OH-terminated amorphous SiO2 (4.1 OH nm⁻²), loss peak (mostly the symmetric C-H stretch of CH3 bonded to N) in the infrared difference spectrum (after less before, reacting groups only, field normal to the surface, 20 cm-1 line width) of the step O-H* + O-Hf(C5H5)(NMe2)2* → (O)2Hf(C5H5)(NMe2)* + HNMe2 (earlier: HfCp(NMe2)3 binds at O-H and loses NMe2 as HNMe2), in-plane cell area of 1.5 nm² by r²SCAN+rVV10 (remark: such values missed their lab check in r2SCAN+rVV10; one small patch, and a learned potential made the glass; the product may have lower forms) → band position (harmonic approximation) 2940 cm⁻¹
OH-covered monoclinic HfO2(-111) (2.3 terminal OH nm⁻², 2.3 bridging OH nm⁻²), band of the wag of CH2 bonded to C and Si (mixed with the rock of CH3 bonded to C; one mode per cell) at the reacting site after the step O-H* + Si(nPr)Cl3 → O-Si(nPr)Cl2* + HCl, in-plane cell area of 1.3 nm² by rev-vdW-DF2 (remark: such values missed their lab check in r2SCAN+rVV10; the product may have lower forms) → band position (harmonic approximation) 1179 cm⁻¹